Simulation summary

Within r²SCAN+rVV10, a metal-ferroelectric-metal stack of (001)-oriented P4mm PbZr₀.₅Ti₀.₅O₃ and Cr(001) electrodes at zero bias (17 cation planes thick, ending in PbO, ordered alloy, bcc Cr strained to fit the film, abrupt single-domain model, planes counted from the interface that the polarization points away from) (remark: not checked against measurements) is found to have a local density of states at the Fermi energy in cation plane 1 of 0.22 per eV per cation, a local density of states at the Fermi energy in cation plane 2 of 0.074 per eV per cation, a local density of states at the Fermi energy in cation plane 3 of 0.024 per eV per cation, a local density of states at the Fermi energy in cation plane 4 of 0.0054 per eV per cation, a local density of states at the Fermi energy in cation plane 5 of 0.0031 per eV per cation and a local density of states at the Fermi energy in cation plane 6 of 0.00047 per eV per cation.
Within rev-vdW-DF2, the band of the Ru-C stretch of CH bonded to two C and Ru (mixed with the skeletal bend at C bonded to three C and Ru; skeletal bend at CH bonded to two C and Ru; 5 modes per cell) at the reacting site after the step Ru(EtCp)2 → C14H17Ru* + H* (Ru(EtCp)2 dissociates at a C-H bond of an ethyl's CH3) on Ir(111), with a quarter layer of O in fcc hollows (2×2) (1.0 nm² surface cell) (remark: the product may have lower forms) is found to have an average length of the bonds undergoing the stretching vibration of 2.186 angstrom.
Within PW6B95-D3(BJ)//ωB97X-D3(BJ), the gas-phase reaction of Co(CH₂CHCH₂)(CO)₂ with CH₄ giving the oxidative-addition product CoH(CH₂CHCH₂)(CH₃)(CO)₂ (remark: the same calculation in ωB97M-V missed its lab check on activation energies) is found to have an enthalpy of the singlet transition state relative to the separated reactants at 298 K of 136.8 kJ/mol.
the second transition state in the aqueous cleavage of the Si-C bond of SiF3-C2H5 (a cluster model of a low-k film, as made or after a plasma) by water (3 further explicit waters, in pure water, associative path; at this point: Si-C breaks and 2 H transfers) was studied in ωB97M-V/SMD//B3LYP-D4, where its bond order (Wiberg) of the Si–C linkage to the departing fragment equals 0.45, its IAO-derived charge of the silicon center equals 1.96 e and its net atomic charge of the leaving C from IAO population analysis equals -0.70 e.
Within PBEsol on HSE06 geometries, the C_O–Mg_Hf pair in HZO (HfZrO₄) (space group Pc, No. 7) (polar orthorhombic phase, Hf and Zr in alternate (001) planes, charge +1, spin 1/2, on the O site with 2 Hf and 1 Zr at a mean 2.11 Å, about C1 symmetry, nucleus: Mg with 6 O at 1.95 to 2.31 Å and 1 C at 2.23 Å, part of the defect, 2.23 Å from the atom with the most spin) (remark: this charge is never the stable one; the isotropic part lacks core polarization) is found to have an isotropic part of the ²⁵Mg hyperfine tensor of 0.32 MHz and a b(²⁵Mg) = (A∥ − a)/2 of -0.51 MHz.
V_Si in zircon (ZrSiO₄) (total spin moment of 1 μB in the -1 charge state and 0 μB in the -2 charge state, with a metastable structure in the -1 charge state) was studied in HISS (remark: one charge is never the lowest (negative U); this method missed its lab check), where its (2−/1−) charge transition level above the VBM equals 3.58 eV and its (2−/1−) charge transition level below the CBM equals 3.83 eV.
Within r²SCAN+rVV10, the band of the Si-N stretch of NH2 bonded to Hf and Si (4 modes per cell) at the reacting site after the step N-HfCl3* + NH3 → N-HfCl2(NH2)* + HCl (earlier: HfCl4 binds at N-H and loses Cl as HCl) on β-Si₃N₄(0001) surface terminated with 6.0 NH₂ and 6.0 NH per nm² (1.5 nm² surface cell) (remark: such values missed their lab check in r2SCAN+rVV10; the product may have lower forms; less sure, as it couples to atoms that were held) is found to have an ω_harm (intensity-weighted mean) of 800 cm⁻¹ and a harmonic frequency with H replaced by D of 770 cm⁻¹.
the Al(Me-amd)Cl₂ adsorbate on Al-terminated NiAl(100) (Me-amd: N,N'-dimethylacetamidinate) was studied in rev-vdW-DF2, where its C-C bond length of the adsorbed species equals 1.52 angstrom and its longest Al-Cl bond length in the adsorbate equals 2.37 angstrom.